First-principles data

optB88-vdW run on cesium fluoride (CsF2) in I4/mmm, no. 139, potassium on the cesium site, K doping level: 20% finished: density of states within about 0.4 eV of the Fermi level = 0.653 states/eV per atom
DFT-r2SCAN run on intermetallic Zr2MoCu in Fm-3m, no. 225 finished: density of states within about 0.4 eV of the Fermi level = 0.691 states/eV per atom
rev-vdW-DF2 run on intermetallic La4Rh in I41/amd, no. 141, neutral lanthanum-on-rhodium antisite defect, 30 atoms per supercell finished: density of states within about 0.4 eV of the Fermi level = 1.176 states/eV per atom
DFT-PBEsol run on magnesium selenide (MgSe2) in R-3m, no. 166 finished: density of states within about 0.4 eV of the Fermi level = 0.158 states/eV per atom
DFT-PBEsol run on ScNi6P4 in P-6m2, neutral Ni vacancy (4-fold site), 33-atom cell finished: density of states within about 0.4 eV of the Fermi level = 0.537 states/eV per atom
DFT-PBEsol run on intermetallic CrFe2Ni5 in I4/mmm, no. 139, neutral iron-on-chromium antisite defect, 32 atoms per supercell (remark: doubtful) finished: density of states within about 0.4 eV of the Fermi level = 0.971 states/eV per atom, spin polarisation near the Fermi level = -50.00 %, net spin moment of the cell = 27.27 μB, largest spin moment on one atom = 2.643 μB
OFR2 run on Hf5BN4 in I4/m, Se substituting for N, 1 in 12 finished: density of states within about 0.4 eV of the Fermi level = 0.267 states/eV per atom
DFT-PBEsol run on rhombohedral barium bismuth oxide in R-3, no. 148, strontium on the barium site, 1 out of 6 (remark: doubtful: the average over energy may be far from the value at the Fermi level itself, and can even change the other way) finished: density of states within about 0.4 eV of the Fermi level = 0.071 states/eV per atom
r2SCAN+SOC run on intermetallic TaPt9Ga2 in P4/mmm, no. 123 finished: density of states within about 0.4 eV of the Fermi level = 0.403 states/eV per atom
r2SCAN+rVV10 run on WRhPtNi in I-4m2, Cu substituting for Pt, 1 in 8 finished: density of states within about 0.4 eV of the Fermi level = 0.659 states/eV per atom
DFT-HSE06 run on AlInSb2 in Amm2 (remark: doubtful: the cells may differ in a second way, such as a distortion that only some of them made, so their differences needn't come from the stated change) finished: density of states within about 0.4 eV of the Fermi level = 0.314 states/eV per atom
DFT-r2SCAN run on Zr6ZnSb2 in P31m, neutral H interstitial, 27-atom cell finished: density of states within about 0.4 eV of the Fermi level = 0.554 states/eV per atom
DFT-PBEsol run on intermetallic AuCu2 in P63/mmc, no. 194, silver on the gold site, Ag doping level: 8.33% finished: density of states within about 0.4 eV of the Fermi level = 0.325 states/eV per atom
r2SCAN+rVV10 run on intermetallic PdNi2Sn in P4/mmm, no. 123, indium on the tin site, In doping level: 12.5% finished: density of states within about 0.4 eV of the Fermi level = 0.787 states/eV per atom
r2SCAN+SOC run on Sr3Au2Sn2 in C2/m, neutral Au-on-Sn antisite, 28-atom cell finished: density of states within about 0.4 eV of the Fermi level = 0.462 states/eV per atom
r2SCAN+D3(BJ)-ATM run on intermetallic V2W in I4/mmm, no. 139 finished: density of states within about 0.4 eV of the Fermi level = 1.159 states/eV per atom